First-principles data

compound  case  functional  remark  minimum Pt–F interatomic distance in charge state 0 [angstrom]  Pt displacement from the ideal lattice site, charge state 0 [angstrom]  minimum Pt–F interatomic distance in charge state -1 [angstrom]  Pt displacement from the ideal lattice site, charge state -1 [angstrom]  minimum Pt–F interatomic distance in charge state -2 [angstrom]  Pt displacement from the ideal lattice site, charge state -2 [angstrom]
fluorite CaF2  Pt_Ca  DFT (r2SCAN)  this charge state isn't settled  1.98  1.19  2.10  1.14  2.02  1.23